HSE06 gives a (100)-oriented BeAg₂SnS₄ surface in I4̄ (11.3 Å slab) an E_vac − E_CBM of 3.6 eV.
HSE06 predicts that the (10-10) surface of NbMnAs in P-62m (22.3 Å film) (remark: not the ground state; doubtful: it includes the strain energy of another functional's geometry) has a surface energy per unit area of 1.4 J/m^2.
HSE06 gives a (110)-oriented CaLaS₂ surface in P4/mmm (17.2 Å slab) a computed band-gap energy of 0.0 eV.
r²SCAN+SOC predicts that PdGa₃ in Cmcm has a mean density of states in a window of roughly ±0.2 eV centred on E_F of 0.221 states/eV per atom.